First-principles data

Within ωB97M-V//ωB97X-D3(BJ), gaseous ZnMe(StBu) (name: (tert-butanethiolato)(methyl)zinc) is found to have a S 3p AO contribution to the ionized MO (vertical ionization) of 91 % and a root-mean-square radius of the orbital emptied on vertical ionisation of 1.5 Å.
Mo/Cu(100) surface alloy with 0.25 ML Mo in the top layer was studied in PBEsol (remark: the added element's arrangement is assumed), where its workfunction equals 4.5 eV.
polar orthorhombic ZrO2 (space group Pca2_1) with 12.5% of the cations replaced by Gd and 6.25% of the anions replaced by F (fully relaxed Zr28Gd4O60F4 supercell, one special quasi-random structure) was studied in HSE06, where its εr^S (static, mean) equals 24.3, its εa at fixed strain (static, long axis) equals 20.9, its ε22^S (static) equals 25.5 and its low-frequency dielectric constant along [001], the polar axis, at constant strain equals 26.6.
Within r2SCAN, Zn at the Σ5 (210)[001] symmetric tilt grain boundary in fcc Ir (substituting for Ir, 3.03 solute atoms per nm²) is found to have a min. Zn-Ir interatomic distance, d_min of 2.41 Å, a QTAIM (Bader) atomic charge of the Zn solute of 0.60 e and a GB expansion along the plane normal, referenced to the clean GB of -0.07 Å.
scandium-doped Hf0.5Zr0.5O2, antipolar orthorhombic phase (Pbca), 12.5% of cation sites doped, 3.12% of oxygen sites vacant as compensation (fully relaxed Hf14Zr14Sc4O62 supercell, one special quasi-random structure) was studied in r2SCAN (remark: not checked against measurements), where its short lattice constant of the pseudocubic cell equals 5.037 Å, its intermediate pseudo-cubic cell parameter equals 5.107 Å and its longest pseudocubic axis equals 5.213 Å.
Within RPBE//rev-vdW-DF2, the surface reaction CH3C(C)CHC(CH2)CH2(ads) + O(ads) → CH3C(C)CC(CH2)CH2(ads) + OH(ads) on Ru(10-15) (remark: not checked against measurements) is found to have a ΔEr (each adsorbed species calculated separately) of 0.49 eV.
Within r2SCAN-D4//ωB97X-D3(BJ), the gas-phase dissociation tBu-dad → (CH3)2CNCHCHNC(CH3)3 + CH3 (parent molecule: 1,4-di-tert-butyl-1,4-diazabutadiene) (remark: not checked against measurements) is found to have a bond strength (BDE, 0 K) of 2.34 eV.
Within HSE06 on r2SCAN geometries, an O atom (bonded to 3 In and 1 Zn at 2.06 to 2.23 Å) in amorphous multicomponent oxide with In, Ga and Zn cations in a mole ratio of 5:1:6 (quenched sample no. 1, free of defects) (remark: such values missed their lab check; a learned potential made the glass) is found to have a ¹⁷O quadrupolar coupling constant C_Q of 2.52 MHz.
Within DD-RSH-CAM, an interstitial ruthenium atom (Ru_{i}) in aluminum antimonide (AlSb) (space group F-43m, #216) (remark: a lower state may be missing; this method missed its lab check) is found to have a highest stable charge state of 1 e.
the gas-phase dissociative ionization e⁻ + HfCl3(OPh) → HfCl2(OPh) + Cl⁺ + 2 e⁻ was studied in PBE0-D3(BJ)//ωB97X-D3(BJ) (remark: not checked against measurements), where its thermodynamic threshold energy at 0 K equals 18.21 eV.
the gas-phase dissociation NbOBr → NbBr + O was studied in CCSD(T)//ωB97X-D3(BJ) (remark: not checked against measurements; some of this molecule's thresholds have a large triples correction), where its bond strength (BDE, 0 K) equals 7.68 eV.
the aqueous [RuF2(H2O)4]⁺/[RuF2(H2O)4] redox couple was studied in ωB97M-V/SMD//B3LYP-D4 with no outer waters and a literature proton hydration energy (remark: this method missed its lab check; the method's mean absolute error on like measurements is 0.49 V), where its standard reduction potential on the SHE scale equals -0.11 V.
The reaction Ge-S + HF → Ge-F + H-S of one molecule with one Ge-S bond in glassy GeS2 (for one 2.35 Å Ge–S bond chosen for its low-energy transition state, attacked Ge coordinated by 2 S, leaving S by 2 Ge, Ge–S–Ge angle 83°) was studied in r2SCAN+rVV10 (remark: this method missed its lab check on reaction energies; a learned potential made the glass; the attacked bond doesn't fully break), where its ΔrE relative to the infinitely separated molecule and glass, negative if exoergic equals -0.54 eV.
N* on clean Al(111) (adsorbate surface density 0.91 × 10¹⁸ m⁻²) was studied in RPA@PBEsol//r2SCAN+rVV10 (remark: not checked against measurements), where its adsorption energy E_ads (negative = exothermic) equals -6.12 eV.
HfCl4 adsorbed on 4H-SiC(0001) surface with one OH group bonded to each topmost Si (A = 0.98 nm² per cell) was studied in optB88-vdW//r2SCAN+rVV10 (remark: not checked against measurements; on the hexagonally stacked one of this polytype's two terraces), where its adsorption energy for molecular (undissociated) adsorption, negative if favourable equals -1.06 eV.
Within r2SCAN on HSE06 geometries, Si on Hf's site in HfO2 (space group Pca21) (charge -1, spin 1/2, about C1 symmetry, nucleus: O with 3 Hf at 2.07 to 2.19 Å, 2.55 Å from the atom with the most spin) (remark: the electron may be partly the host's own) is found to have a quadrupolar coupling constant χ of oxygen-17 of 1.38 MHz and an integrated spin magnetization in the atom's Voronoi volume of 0.034 electrons.